## Sr3ZrSe5 (space group Cmcm)
r²SCAN results
enthalpy of formation: -2.01 eV/atom